{"formula": "amorphous carbon-doped silicon oxide (SiCOH) with a methyl/Si molar ratio of one third (represented by Si30C10O55H30)", "case": "reaction Si-CH3 + CH3OH → Si-OCH3 + CH4 of one molecule with one Si-CH3 bond, at one 1.83 Å bond picked as typical, with the attacked Si bonded to O at 1.61, O at 1.63, O at 1.65 and C at 1.83 Å, and the leaving C to 3 H and 1 Si at angles of 110°, 111° and 112° to the bond, in the product", "xc": "r2SCAN+rVV10", "remark": "the glass is a bond-switching model", "partial charge of the attacked silicon from Bader analysis [e]": 3.25, "atoms-in-molecules (AIM) net charge of the molecule's oxygen [e]": -1.40}
{"formula": "p-OSG (SiCOH) with 2 CH3 per 3 Si (cell composition Si27C18O45H54)", "case": "reaction Si-O + CH3OH → Si-OCH3 + H-O of one molecule with one Si-O bond, transition state of attack on Si bonded to 3 O and 1 C at one representative 1.62 Å bond, displacing O bonded to 2 Si at 150° to that bond", "xc": "r2SCAN+rVV10", "remark": "the glass is a bond-switching model", "partial charge of the attacked silicon from Bader analysis [e]": 3.16, "Bader charge of the leaving oxygen [e]": -1.55, "atoms-in-molecules (AIM) net charge of the molecule's oxygen [e]": -1.33, "QTAIM charge of the transferred H atom [e]": 0.66}